First-principles data

Within r²SCAN+rVV10, the copper zinc oxide CuZnO$_{2}$ in P3m1 (uniaxial strain ε = +1% along [1$\bar{1}$00]) is found to have a density of states within about 0.2 eV of the Fermi level of 0.677 states/eV per atom and a mean Fermi velocity of 2.180 10⁵ m/s.
Within GGA-PBEsol, the strontium calcium titanium oxide SrCa$_{3}$Ti$_{4}$O$_{12}$ in Amm2 is found to have a formation energy of -3.22 eV/atom.
the cesium lithium cadmium selenide CsLiCdSe$_{2}$ in P2/c was studied in PET-MAD-S 1.6 (machine-learned potential), where its volume equals 28.9 Å³/atom.
Se$_{6}$SnTe$_{2}$Zr$_{3}$ in P1 was studied in HSE06+D3(BJ), where its density of states within about 0.4 eV of the Fermi level equals 0.107 states/eV per atom.
Fe$_{2}$Sn intermetallic in P$\bar{3}$m1 was studied in PET-OMat-S (machine-learned potential) (remark: without LO-TO splitting), where its highest zone-center phonon equals 239 cm-1.
the hafnium aluminum gallium nitride Hf$_{6}$AlGaN in F$\bar{4}$3m was studied in MVS, where its density of states within about 0.2 eV of the Fermi level equals 0.788 states/eV per atom.
the barium manganese tantalum oxide Ba$_{2}$MnTaO$_{6}$ in Fm$\bar{3}$m was studied in r²SCAN, where its density of states within about 0.2 eV of the Fermi level equals 0.166 states/eV per atom, its spin polarisation near the Fermi level equals 100 % and its largest spin moment on one atom equals 3.791 μB.
the niobium palladium silicide NbPdSi in Pnma (+2% biaxial strain in (001), no Poisson relaxation) was studied in PET-OMAD-S (machine-learned potential), where its energy relative to the unstrained cell equals 14.79 meV/atom and its mean in-plane stress, positive in tension equals 7.664 GPa.
Within r²SCAN, AlB2-type zirconium diboride (uniaxial strain ε = +1% along [0001]) is found to have a mean transverse strain of -0.185 %.
Within MACE-MPA-0 (machine-learned potential), Cu5Cd2Al in I4/mmm is found to have a shear modulus (Hill average) of 37.17 GPa, a Young's modulus (Hill average) of 99.84 GPa, an elastic constant C11 of 178.7 GPa, an elastic constant C12 of 35.94 GPa, an elastic constant C13 of 99.30 GPa and an elastic constant C33 of 130.9 GPa.
Within GGA-PBEsol, the tin tantalum selenide SnTa$_{2}$Se$_{4}$ in C2/m is found to have a density of 8.448 g/cm³, a mean distance to the nearest neighbour of 2.664 Å, a lattice constant a of 15.40 Å, a lattice constant b of 3.454 Å, a lattice constant c of 6.209 Å and a β of the conventional cell of 108.6 °.
the potassium gallium selenide KGaSe$_{2}$ in I$\bar{4}$2d was studied in vdW-DF3-opt1, where its volume equals 27.9 Å³/atom.
Within GGA-PBEsol, GeSSnTe in P2$_{1}$/m is found to have a formation energy of -0.26 eV/atom.
Within SevenNet-l3i5 (machine-learned potential), Rh$_{5}$Mn intermetallic in P$\bar{3}$m1 is found to have a volume of 13.9 Å³/atom.
Within rev-vdW-DF2, Sn4Cd4Te3Se5 in Cmm2 (remark: doubtful: the gap is so narrow that the bands may be crossed or inverted) is found to have a calculated band gap of 0.08 eV.
Within PBEsol+SOC, the calcium europium iron silicide CaEuFe$_{4}$Si$_{4}$ in Cmmm ((010) in-plane biaxial strain of -3%) is found to have a magnetic moment of 1.01 μB/atom.
GeO$_{5}$TiZn in C2/c was studied in r²SCAN (remark: doubtful), where its electron effective mass equals 1.87 m_e.
Within DFT-LDA, potassium hexafluororuthenate(V) in R$\bar{3}$ (remark: doubtful) is found to have an electron effective mass of 3.84 m_e.
Within BEEF-vdW, Ir$_{2}$Co intermetallic in C2/m is found to have a calculated band gap of 0.00 eV.
Sc$_{3}$Ir$_{2}$Mg$_{3}$ intermetallic in P$\bar{6}$2m was studied in GGA-PBEsol (remark: without LO-TO splitting), where its highest zone-center phonon equals 290 cm-1.
Within GGA-PBEsol, Co8NiPt in P3m1 is found to have a volume of 11.0 Å³/atom.
Within HSE, SbSc$_{4}$Te$_{4}$ in C2/m is found to have a calculated band gap of 0.00 eV.
Within SCAN+rVV10, Rh$_{2}$CoBi intermetallic in I4/mmm (↑↑↓) is found to have a magnetic moment of 0.18 μB/atom.
Within r²SCAN, the potassium calcium niobium oxide KCaNb$_{2}$O$_{6}$ in Cmmm ([010]–[001] shear strain: +3%) is found to have a mean distance to the nearest neighbour of 2.128 Å, a shortest distance from Ca to its first shell of neighbours of 2.603 Å and a longest distance from Ca to its first shell of neighbours of 3.004 Å.
C$_{12}$H$_{12}$S$_{4}$ in P2$_{1}$/c (at p = 3 GPa) was studied in r²SCAN+D3(BJ), where its longest distance from S to its first shell of neighbours equals 1.760 Å and its change in volume equals -12.36 %.
Na2Li2RhO4 in C2/m was studied in optB88-vdW, where its magnetic moment equals 0.11 μB/atom.
Ru2CoNiAl4 in P4mm was studied in PET-OMat-S (machine-learned potential), where its bulk modulus equals 176 GPa.
Within r²SCAN, Fe$_{3}$Ni$_{5}$ intermetallic in P4/mmm (at p = 3 GPa) is found to have a calculated band gap of 0.00 eV.
Within r²SCAN, HfScRu intermetallic in Pmmm is found to have a longest distance from Sc to its first shell of neighbours of 3.238 Å.
Ge$_{2}$SeSn$_{2}$Te$_{3}$ in Cmmm was studied in DFT-LDA (remark: doubtful: it includes the strain energy of another functional's geometry), where its formation energy equals -0.17 eV/atom.
Within PBEsol+DMFT, MnFeGe2 in P4/mmm (P4/mmm order with 67% unlike pairs) is found to have a largest lasting moment of a d shell in the paramagnet of 0.662 μB, a largest instantaneous moment of a d shell of 2.007 μB and a mass enhancement of the quasiparticles of 1.610.
Br$_{4}$Cl$_{2}$Ge$_{3}$ in P$\bar{3}$m1 was studied in HSE, where its calculated smallest direct gap equals 3.122 eV.